Computed values

With HSE06 ΔSCF on r2SCAN geometries, we obtain for the Mg–O complex (Mg_Si–O_N) in beta-silicon nitride (P6_3/m) (charge -1, on the N site with 3 Si at 1.73 Å, atom: O with 2 Si at 1.68 to 1.69 Å and 1 Mg at 1.98 Å, part of the defect) (remark: such values missed their lab check) an O 1s core-level binding energy shift relative to substitutional O on the N site in charge state +1 of -1.97 eV.
Calculations on a N atom occupying an O lattice site in wurtzite zinc(II) oxide (P6_3mc) (charge +1, spin 1, about C1 symmetry, nucleus: Zn with 3 O at 1.93 to 1.96 Å and 1 N at 2.01 Å, 2.01 Å from the atom with the most spin, mean of 2 alike) with HSE (remark: this charge is never the stable one; the sign means little, as η is near 1) yield a quadrupole coupling constant of ⁶⁷Zn of 11.1 MHz and an EFG asymmetry (Vxx − Vyy)/Vzz of 0.92.
With r2SCAN+rVV10, we obtain for an unsupported (100) nanosheet comprising 6 cationic layers of m-HfO2 (P21/c) (1 HCl adsorbed on each surface per 27 Å² cell) (remark: not checked against measurements; sensitive to the arrangement of H; the k-mesh can miss a band edge) a bulk-referenced electron affinity (average of the two surfaces) of 4.16 eV.
With ωB97M-V//r2SCAN+rVV10, we obtain for HCl adsorbed on bare hexagonal La2O3(0001) (coverage 0.83 per nm², reacted: split into Cl (on La) and H (on O), 1 Cl-H bond opened) (remark: not checked against measurements; other products may be lower) a ΔE_ads, reactive, from the gas phase (exothermic < 0) of -1.97 eV.
With HSE, we obtain for a Ge atom occupying a N lattice site in wurtzite aluminum nitride (P6_3mc) (charge +2, spin 3/2, about C3v symmetry, nucleus: Al with 4 N at 1.86 to 2.11 Å, 1 Ge at 2.44 Å and 3 Al at 2.61 Å, 2.44 Å from the atom with the most spin) (remark: the isotropic part lacks core polarization) a smallest-magnitude principal component of A(²⁷Al) of -8.50 MHz, an intermediate-magnitude principal component of A(²⁷Al) of -17.5 MHz and a largest-magnitude principal component of A(²⁷Al) of -17.5 MHz.
With r2SCAN + Landauer transport, we obtain for the fcc Cu(111) / ~10 Å melt-quenched Ta2ON / fcc Cu(111) junction (lowest-energy one of 3 small samples, layers from the bottom up, close-packed rows in parallel, electrodes twinned) (remark: this method missed its lab check on sharp joins of pure metals; a learned potential made the glass) a RA product of 4.70 fΩ m², an average reflection probability R of 84.0 % and an area-normalized Landauer conductance of 0.1788 ×10¹⁵ S/m².
With rev-vdW-DF2, we obtain for CH2N adsorbate on IrSi(011) with Si termination, indexed with axes b < a < c an adsorbate net charge from Bader charge analysis of -0.74 e, an adsorption-induced work function change at a coverage of one adsorbate per 1.57 nm² of -0.12 eV and a largest harmonic frequency of the adsorbed species of 2959 cm-1.
With RPBE//r2SCAN+rVV10, we obtain for the etch step *AlH2 + *H → AlH3(g) (the Al is an adatom, and takes H from the terrace) on Al(111) + 3.6 H nm⁻² (terrace) (in-plane supercell area: 1.10 nm2) (remark: not checked against measurements; a higher saddle may lie on the way; the saddle may be that of another motion) an activation energy of -0.03 eV, an energy barrier of the back reaction from the adsorbed products of 0.45 eV and an overall barrier including desorption (largest rise from any state to a later one) of 0.67 eV.
Calculations on the gas-phase reaction [NbCl5]2 → 2 NbCl5 with ωB97M-V//PBE0-D3(BJ) (remark: not checked against measurements) yield an enthalpy of dissociation at 298 K of 55.2 kJ/mol, a ΔG (298 K, 1 bar) of 1 kJ/mol, a ΔG (500 K, 1 bar) of -38 kJ/mol and a ΔG (700 K, 1 bar) of -76 kJ/mol.
Calculations on a Mn atom occupying a Si lattice site in zincblende GeSi (atomically ordered alloy, net magnetization 3 μB/cell (q = 0), 4 μB/cell (q = -1)) with HSE (remark: may be a broken-symmetry spin state) yield a total mass-weighted distortion ΔQ (0/-1) of 1.93 amu^½ Å and a largest shift in atomic position between the relaxed 0 and -1 charge states of 0.08 Å.
Calculations on single rhodium adatom on suspended monolayer PtSe2 (1T polytype) without defects (at its landing site) with r2SCAN+rVV10 yield a Bader charge on the Rh atom of 0.18 e, an atomic moment of rhodium by Hirshfeld analysis of 0.78 μB, a net spin moment of 1 μB, a d_min(Rh–Se) of 2.42 Å and a d_min(Rh–Pt) of 2.75 Å.
Calculations on an unsupported (110) nanosheet comprising 8 cationic layers of m-Hf0.5Zr0.5O2 (P21/c) (alternating Hf and Zr planes, 1 O per surface per 38 Å² cell replaced by 2 F each) with r2SCAN+rVV10 (remark: not checked against measurements) yield a surface energy σ (mean of both faces, relative to the crystal and free HF and H2O at 0 K) of 0.58 J m⁻², a ΔE vs. bulk m-phase (P21/c) and free HF and H2O at 0 K of 174.3 meV per cation, a ΔE_bulk of the parent phase relative to the m-phase (P21/c) of 0.4 meV per cation, an E_sub per substitution of 2 F for one O on the pristine slab, using HF and producing H2O (negative when energetically favoured) of -2.910 eV, an unsigned vacuum potential jump ΔV_vac between opposite faces of 0.05 eV and an IP − IP_bare (each from the bulk valence band edge and averaged over both faces) of 2.26 eV.
Calculations on the reaction O-H* + Mo(PhEt)2 → O-Mo(PhEt)(PhEt·H)* (Mo(PhEt)2 = bis(ethylbenzene)molybdenum) at a full inhibitor layer of bis(dimethylamino)dimethylsilane (bound by SiMe2(NMe2)2 + H* → SiC4H12N* + C2H7N; 2.1 per nm²) on amorphous SiO2 with 4.1 OH per nm² (1.45 nm² cell, gas at 10 Pa) with transition-state theory on rev-vdW-DF2//r2SCAN+rVV10 (remark: not checked against measurements; one patch of a glass that a learned potential made; the slab has a lower form; with estimated vibrations) yield a log10 k_fwd (k_fwd in s⁻¹, adsorbed reactant) at 250 °C of -10.2.
Calculations on a single CO2 molecule on a free-standing h-BN monolayer with a pore formed by removing one six-membered ring and passivating each of the 6 edge atoms with one H with rev-vdW-DF2 on r2SCAN+rVV10 geometries (remark: r2SCAN+rVV10 missed its lab check on the few such cases measured; bonds of the sheet break open; the molecule pulls one of the sheet's atoms from its place; one such state, which may not be the lowest) yield an energy relative to the free gas (chemisorbed) of -0.64 eV.
With RPBE, we obtain for P at the Σ7 (321)[-111] symmetric tilt grain boundary in fcc Ir (one solute atom per 0.83 nm²) (remark: only its sign in r2SCAN was checked against measurements) a Rice-Wang embrittlement energy per solute atom, signed negative for embrittlers and positive for cohesion enhancers, solute not redistributed after cleavage of -0.73 eV.
Calculations on wurtzite Al0.83Sc0.17N with Ga on 33.3% of the cation sites (stress-free, one quasi-random Al24Ga16Sc8N48 cell) with r²SCAN (remark: the same calculation in r2SCAN+rVV10 missed its lab check) yield a piezoelectric coupling coefficient kt^2 of 7.0 %.